Calculated properties

gaseous Sb(NMe2)3, name: tris(dimethylamido)antimony | ωB97M-V without VV10//ωB97X-D3(BJ) (remark: not checked against measurements) | static isotropic electronic polarizability α_iso 21.7 Å3
gaseous ZnMe(hmds), name: (bis(trimethylsilyl)amido)(methyl)zinc | ωB97M-V without VV10//ωB97X-D3(BJ) (remark: not checked against measurements) | static isotropic electronic polarizability α_iso 24.8 Å3
gaseous Ru(EtCp)Et(CO), name: carbonyl(ethyl)(ethylcyclopentadienyl)ruthenium | ωB97M-V without VV10//ωB97X-D3(BJ) (remark: not checked against measurements) | static isotropic electronic polarizability α_iso 22.1 Å3
gaseous Ge(NMe2)2, name: bis(dimethylamido)germanium | ωB97M-V without VV10//ωB97X-D3(BJ) (remark: not checked against measurements) | static isotropic electronic polarizability α_iso 15.7 Å3
gaseous MoCl4(NCMe), name: (acetonitrile)tetrachloromolybdenum | ωB97M-V without VV10//ωB97X-D3(BJ) (remark: not checked against measurements) | static isotropic electronic polarizability α_iso 20.0 Å3
gaseous AlMe(NMe3), name: methyl(trimethylamine)aluminium | ωB97M-V without VV10//ωB97X-D3(BJ) (remark: not checked against measurements) | static isotropic electronic polarizability α_iso 17.2 Å3
gaseous MoCpCl2, name: dichloro(cyclopentadienyl)molybdenum | ωB97M-V without VV10//ωB97X-D3(BJ) (remark: not checked against measurements) | static isotropic electronic polarizability α_iso 17.7 Å3
gaseous WCl2Br3, name: tribromodichlorotungsten | ωB97M-V without VV10//ωB97X-D3(BJ) (remark: not checked against measurements) | static isotropic electronic polarizability α_iso 21.7 Å3
gaseous ZrCl4(NCMe), name: (acetonitrile)tetrachlorozirconium | ωB97M-V without VV10//ωB97X-D3(BJ) (remark: not checked against measurements) | static isotropic electronic polarizability α_iso 19.2 Å3
gaseous CaO, name: calcium monoxide | ωB97M-V without VV10//ωB97X-D3(BJ) (remark: not checked against measurements) | static isotropic electronic polarizability α_iso 6.42 Å3
gaseous CuO2, name: copper dioxide | ωB97M-V without VV10//ωB97X-D3(BJ) (remark: not checked against measurements; a ground state's spin is unsure) | static isotropic electronic polarizability α_iso 6.73 Å3
gaseous OsF5, name: osmium pentafluoride | ωB97M-V without VV10//ωB97X-D3(BJ) (remark: not checked against measurements) | static isotropic electronic polarizability α_iso 6.64 Å3